{"formula": "amorphous SiO2 film surface with an areal OH density of 4.1/nm²", "case": "reaction O-H* + Si2Cl6 → O-Si(SiCl3)Cl2* + HCl at a full inhibitor layer of (dimethylamino)trimethylsilane (bound by SiMe3(NMe2) + H* → SiC3H9* + C2H7N; 2.8 per nm²), less one molecule per cell,, slab cell with a surface area of 1.45 nm²", "xc": "ωB97M-V//r2SCAN+rVV10", "remark": "not checked against measurements; one patch of a glass that a learned potential made; the slab has a lower form", "transition-state energy (relative to the separated reactants) [eV]": 0.69, "activation barrier (from the adsorbed state) [eV]": 1.35, "shift of the transition-state energy by the inhibitor (inhibited less uninhibited surface, each at its best site) [eV]": 0.67, "reaction energy (from the separated reactants to the adsorbed products) [eV]": -0.35, "reaction energy (from the separated reactants to the separated products) [eV]": -0.04}